| crystal | space group | system | method | remark | result |
|---|---|---|---|---|---|
| baddeleyite-type HfO2 | - | barium-copper pair (Ba_Hf–Cu_i), charge 0, spin 1/2, about C1 symmetry, nucleus: Cu with 4 O at 1.90 to 1.93 Å and 2 Hf at 2.55 to 2.56 Å, part of the defect and with the most spin | PBEsol on HSE06 geometries | - | net spin on the atom (in its Voronoi cell) 0.500 electrons |
| monoclinic ZrO2 | P21/c | germanium-niobium pair (Ge_Zr–Nb_Zr), charge 0, spin 1/2, about C1 symmetry, nucleus: Nb with 7 O at 1.94 to 2.30 Å, part of the defect, 3.88 Å from the atom with the most spin | HSE06 hybrid DFT | this charge is never the stable one | net spin on the atom (in its Voronoi cell) 0.015 electrons; net d spin on the atom (in its PAW sphere) 0.015 electrons |
| beta-Si3N4 | - | carbon-titanium pair (C_Si–Ti_Si), charge +1, spin 1/2, about C1 symmetry, nucleus: Si with 4 N at 1.72 to 1.73 Å, 1.72 Å from the atom with the most spin, the lower in isotropic coupling's size of 2 such | PBEsol on HSE06 geometries | - | net spin on the atom (in its Voronoi cell) 0.011 electrons |
| GaN | - | tin-vacancy pair (Sn_Ga–V_Ga), charge 0, spin 1, about Cs symmetry, nucleus: Sn with 4 N at 1.98 to 2.11 Å, part of the defect, 4.62 Å from the atom with the most spin | r2SCAN on HSE06 geometries | - | net spin on the atom (in its Voronoi cell) 0.001 electrons |
| Si | - | gold substitutional complexed with vanadium in an interstitial position, charge +1, spin 1/2, about C2v symmetry, nucleus: Si with 4 Si at 2.36 to 2.37 Å, 4.73 Å from the atom with the most spin, mean of 2 alike | DD-PBE0 on HSE06 geometries | the ground state is unsure; may be spin-contaminated | net spin on the atom (in its Voronoi cell) -0.036 electrons |
| GaP | - | oxygen-vacancy pair (O_P–V_Ga), charge -1, spin 1/2, about C1 symmetry, nucleus: Ga with 4 P at 2.36 to 2.41 Å, 5.58 Å from the atom with the most spin | r2SCAN on HSE06 geometries | - | net spin on the atom (in its Voronoi cell) 0.026 electrons |
| α-Al2O3 | R-3c | N on O's site next to Y on Al's site, charge 0, spin 1/2, about C1 symmetry, nucleus: Y with 5 O at 2.06 to 2.28 Å and 1 N at 2.31 Å, part of the defect, 2.31 Å from the atom with the most spin | HSE06 hybrid DFT | - | net spin on the atom (in its Voronoi cell) 0.027 electrons; net s spin on the atom (in its PAW sphere) 0.005 electrons; net p spin on the atom (in its PAW sphere) 0.034 electrons; net d spin on the atom (in its PAW sphere) 0.020 electrons; net f spin on the atom (in its PAW sphere) 0.008 electrons |
| GaAs | - | silicon-vacancy pair (Si_As–V_As), charge +1, spin 1/2, about Cs symmetry, nucleus: Ga with 4 As at 2.45 to 2.48 Å, 4.03 Å from the atom with the most spin | r2SCAN on HSE06 geometries | this charge is never the stable one | net spin on the atom (in its Voronoi cell) 0.017 electrons |
| α-quartz SiO2 | - | cadmium on the silicon site, charge +1, spin 3/2, about C1 symmetry, nucleus: Si with 4 O at 1.59 to 1.67 Å, 4.01 Å from the atom with the most spin | HSE06 hybrid DFT | a lower, rearranged state exists | net spin on the atom (in its Voronoi cell) -0.004 electrons; net s spin on the atom (in its PAW sphere) -0.004 electrons; net p spin on the atom (in its PAW sphere) -0.009 electrons; net d spin on the atom (in its PAW sphere) 0.003 electrons |
| InP | - | carbon-vacancy pair (C_P–V_P), charge +1, spin 1/2, about Cs symmetry, nucleus: P with 4 In at 2.53 to 2.58 Å, 2.53 Å from the atom with the most spin | DD-PBE0 on HSE06 geometries | this charge is never the stable one | net spin on the atom (in its Voronoi cell) 0.041 electrons |
| 4H-SiC | P63mc | F on C's site next to Sc on Si's site, 4H polytype, charge +1, spin 1/2, on the hexagonal site of C and the quasi-cubic site of Si, about Cs symmetry, nucleus: F with 2 Si at 1.88 to 1.89 Å and 1 Sc at 2.12 Å, part of the defect, 2.66 Å from the atom with the most spin | HSE06 hybrid DFT | - | net spin on the atom (in its Voronoi cell) 0.108 electrons; net s spin on the atom (in its PAW sphere) 0.008 electrons; net p spin on the atom (in its PAW sphere) 0.031 electrons |
| hafnon (HfSiO4) | - | silicon-vacancy pair (Si_Hf–V_Hf), charge -1, spin 1/2, about C1 symmetry, nucleus: Si with 4 O at 1.62 to 1.63 Å, 3.49 Å from the atom with the most spin | HSE06 hybrid DFT | - | net spin on the atom (in its Voronoi cell) 0.000 electrons |
| ordered Hf0.5Zr0.5O2 | Pc | tungsten-vacancy pair (W_Hf–V_O), polar orthorhombic phase, Hf and Zr in alternate (001) planes, charge 0, spin 1, on the O site with 2 Hf and 2 Zr at a mean 2.19 Å, about C1 symmetry, nucleus: Hf with 6 O at 2.01 to 2.22 Å, 3.52 Å from the atom with the most spin | PBEsol on HSE06 geometries | - | net spin on the atom (in its Voronoi cell) -0.002 electrons |
| C-type Y2O3 | - | copper on the yttrium site, charge 0, spin 1, on the Y site with 6 O at a mean 2.28 Å, about S6 symmetry, nucleus: Cu with 6 O at 2.13 Å, part of the defect and with the most spin | r2SCAN on HSE06 geometries | - | net spin on the atom (in its Voronoi cell) 0.929 electrons |
| AlN | - | iridium on the aluminum site, charge 0, spin 1, about C3v symmetry, nucleus: Ir with 4 N at 2.06 to 2.07 Å, part of the defect and with the most spin | HSE06 hybrid DFT | - | net spin on the atom (in its Voronoi cell) 1.229 electrons; net s spin on the atom (in its PAW sphere) 0.057 electrons; net p spin on the atom (in its PAW sphere) 0.033 electrons; net d spin on the atom (in its PAW sphere) 1.038 electrons |
| rutile (TiO2) | - | vanadium on the titanium site, charge 0, spin 1/2, about C2v symmetry, nucleus: Ti with 6 O at 1.94 to 1.98 Å, 3.58 Å from the atom with the most spin, mean of 4 alike | HSE06 hybrid DFT | its structure isn't quite that of the measured centre | net spin on the atom (in its Voronoi cell) 0.006 electrons; net s spin on the atom (in its PAW sphere) 0.001 electrons; net p spin on the atom (in its PAW sphere) 0.001 electrons; net d spin on the atom (in its PAW sphere) 0.006 electrons |